DFT results

formula & space group & functional & result \\
\hline
IrCs$_2$I$_2$Br$_4$ & I4/mmm & r2SCAN+rVV10 & N_5d(E$_F$) of Ir in states/(eV·Ir atom) 1.99; N_5p(E$_F$) of I in states/(eV·I atom) 1.06; N_4p(E$_F$) of Br in states/(eV·Br atom) 0.23 \\
AlZnCuY & F$\bar{4}$3m & r²SCAN & N_4d(E$_F$) of Y in states/(eV·Y atom) 0.45; N_3d(E$_F$) of Cu in states/(eV·Cu atom) 0.061; N_3d(E$_F$) of Zn in states/(eV·Zn atom) 0.008; N_3p(E$_F$) of Al in states/(eV·Al atom) 0.23 \\
GaCu$_2$ & Pnma & r²SCAN & N_3d(E$_F$) of Cu in states/(eV·Cu atom) 0.083; N_4s(E$_F$) of Ga in states/(eV·Ga atom) 0.068; N_4p(E$_F$) of Ga in states/(eV·Ga atom) 0.35 \\
RhIrPdPt & R3m & r²SCAN & N_4d(E$_F$) of Rh in states/(eV·Rh atom) 1.52; N_5d(E$_F$) of Ir in states/(eV·Ir atom) 1.19; N_4d(E$_F$) of Pd in states/(eV·Pd atom) 1.05; N_5d(E$_F$) of Pt in states/(eV·Pt atom) 1.13 \\